DFT results

## tetragonal HfNi₂Pt (space group P4/mmm)
r2SCAN results
computed electronic band gap: 0.00 eV

## tetragonal GeSiS₄ (space group I-4)
GW (G0W0@r2SCAN) results
computed electronic band gap: 4.18 eV

## monoclinic Sr₃CuTa₂O₉ (space group C2/m)
r2SCAN results
computed electronic band gap: 1.02 eV

## orthorhombic Y₃Ni₃Cu (space group Cmcm)
r2SCAN results
computed electronic band gap: 0.00 eV

## monoclinic Hg₂ZnTe₃ (space group Cc)
GW (G0W0@HSE06) results
computed electronic band gap: 0.81 eV

## monoclinic Cs₄ZrO₄ (space group P2₁/c)
HSE06 results
computed electronic band gap: 4.33 eV

## tetragonal Na₂LiPS₄ (space group I-42m)
HSE06 results
computed electronic band gap: 3.41 eV

## orthorhombic Sc₂CoB₆ (space group Pbam)
r2SCAN results
computed electronic band gap: 0.00 eV